{"formula": "FrLaS2", "sg": "P6_3/mmc", "xc": "r2SCAN+rVV10", "ΔE_f [eV atom⁻¹]": -2.11}